First-principles data

Calculations on the gas-phase reaction HfCp2Cl2 + cyclo[NHSiH2NHSiH2] → Hf(NHSiH2NHSiH2(cyclo[CHCHCHCHCH]))CpCl2 (second reactant: a molecular model of a silazane ring of two Si; surface modeled: silicon nitride) with PW6B95-D3(BJ)//ωB97X-D3(BJ) (remark: not checked against measurements; the new group bends back onto the metal, which a surface may not allow; a structure keeps a stray imaginary mode) yield a 298 K reaction enthalpy of -10.2 kJ mol⁻¹. With PW6B95-D3(BJ)//ωB97X-D3(BJ), we obtain for the gas-phase protolysis Hf(N(CH3)2)4 + (CH3)2NNH2 → Hf(CH3N(CH3)NH)(N(CH3)2)3 + HN(CH3)2 (remark: the same calculation in ωB97M-V missed its lab check on transition metals' reaction enthalpies) a 298 K reaction enthalpy of -38.7 kJ mol⁻¹. With r²SCAN-D4//ωB97X-D3(BJ), we obtain for the reaction of MoI₄ with HCl to form MoClI₃ and HI in the gas phase (remark: the same calculation in ωB97M-V missed its lab check on transition metals' reaction enthalpies) a 298 K reaction enthalpy of 6.0 kJ mol⁻¹. With PBE0-D3(BJ)//ωB97X-D3(BJ), we obtain for gas-phase Rh(Me-amd)(CO)₂ + N₂H₄ → Rh(NH₂NH)(CO)₂ + HMe-amd (HMe-amd: N,N'-dimethylacetamidine, Me-amd: N,N'-dimethylacetamidinate) (remark: the same calculation in ωB97M-V missed its lab check on transition metals' reaction enthalpies) a 298 K reaction enthalpy of 36.3 kJ mol⁻¹.